First-principles data

[LDA] ZnCd2F2Br4 [No. 139]: electron effective mass = 0.25 m0
[PBEsol] hafnium(IV) nitride [No. 141], substitutional indium impurity at the hafnium site (4-fold site), 1 in every 12 substituted (remark: doubtful: the moment doesn't fit the electron count, so bands are partly filled on this k-mesh): net magnetic moment of the simulation cell (spin only) = 0.616 μB, maximum local spin moment = 0.031 μB
[r2SCAN] ordered W0.5Mo0.5O3 [No. 99], neutral antisite molybdenum on the tungsten sublattice, 32-atom host supercell, chemical potentials taken from the elemental phases (remark: doubtful: it includes the strain energy of another functional's geometry): energy of formation = 0.7 eV
[PBEsol+D3(BJ)] zinc metasilicate(100) surface [No. 12], film 11.8 angstroms in thickness: calculated minimum direct energy gap = 1.522 eV